1. CdMgO2 (space group R-3m), temperature: 300: Boltzmann equation in the hybrid HSE06 direction-averaged lattice thermal conductivity κ_lat at 300 K from the HSE06 phonon BTE 7.94 W/mK, lattice contribution to the thermal conductivity at 300 K, minimized over direction (Boltzmann equation, HSE06 hybrid functional) 7.42 W/mK, κ_L,max/κ_L,min at 300 K (HSE06, BTE) 1.11, average phonon broadening relative to mode frequency at 300 K from the BTE with the HSE06 hybrid functional 2.86 %, HSE06 BTE fraction of phonon thermal conductivity arising from intermode tunneling at 300 K 4.36 %
2. HgGa4Sb4Te (space group R3m), temperature: 300: Boltzmann equation in the hybrid HSE06 (remark: k-mesh untested) direction-averaged lattice thermal conductivity κ_lat at 300 K from the HSE06 phonon BTE 4.57 W/mK, lattice contribution to the thermal conductivity at 300 K, minimized over direction (Boltzmann equation, HSE06 hybrid functional) 1.86 W/mK, κ_L,max/κ_L,min at 300 K (HSE06, BTE) 3.18
3. AsIn4P3 (space group I-42m), temperature: 300: Boltzmann equation in the hybrid HSE06 direction-averaged lattice thermal conductivity κ_lat at 300 K from the HSE06 phonon BTE 46.02 W/mK, lowest principal lattice thermal conductivity κ_lat at T = 300 K with the HSE06 hybrid functional 45.3 W/mK, κ_L,max/κ_L,min at 300 K (HSE06, BTE) 1.02, average phonon broadening relative to mode frequency at 300 K from the BTE with the HSE06 hybrid functional 0.63 %, HSE06 BTE fraction of phonon thermal conductivity arising from intermode tunneling at 300 K 0.28 %
4. Mg2O3V (space group P-3m1), temperature: 300: Boltzmann equation in the hybrid HSE06 (remark: without scattering by spins) direction-averaged lattice thermal conductivity κ_lat at 300 K from the HSE06 phonon BTE 29.35 W/mK, lattice contribution to the thermal conductivity at 300 K, minimized over direction (Boltzmann equation, HSE06 hybrid functional) 23.76 W/mK, κ_L,max/κ_L,min at 300 K (HSE06, BTE) 1.35